First-principles data

| compound | case | method | remark | result |
|---|---|---|---|---|
| 180° DW parallel to (10-10) in R3c LiNbO₃ | X wall with the lattice strained +2% along both directions normal to the polar axis | r2SCAN+rVV10 | - | δ_DW (2ξ of tanh profile) 2.2 Å |
| amorphous InGaZnO4 of low density (5.24 g/cm³) | O atom (of a hydroxyl; neighbours Ga at 1.93 Å (which has 4 O), In at 2.36 Å (6 O), Zn at 2.44 Å (5 O); H at 0.967 Å; 0.97 Å from the defect) at interstitial H (charge +1; as a hydroxyl; nearest metals Ga at 2.5 Å, Zn at 2.7 Å, In at 2.9 Å, Ga at 3.0 Å and In at 3.0 Å) | DFT-r2SCAN | such values missed their lab check; a learned potential made the glass | oxygen-17 quadrupolar coupling C_Q -6.76 MHz; asymmetry η_Q of the quadrupole coupling tensor 0.29 |
| chlorinated monoclinic HfO₂(-111) surface at a Cl coverage of 9.2 nm⁻² | reaction Hf* + THF(g) → Hf(THF)* at a top Hf atom (originally bonded to 4 O and 3 Cl), A = 1.31 nm² per surface cell | r2SCAN+rVV10 | not checked against measurements; includes the strain of a crowded layer; may include a rearrangement of the surface | ligand uptake energy (negative = exothermic) -1.41 eV |
| post-reaction complex in the gas-phase reaction of SiCl₃(CH₂CH₂CH₃) with Si(OSiH₃)₃ to give SiCl₂(CH₂CH₂CH₃) and SiCl(OSiH₃)₃ | doublet; second reactant: a molecular model of an E′ centre, which is a threefold Si with an unpaired electron; surface modeled: silica | ωB97M-V//ωB97X-D3(BJ) | not checked against measurements | enthalpy change from the free reactants at 298 K -54.3 kJ/mol |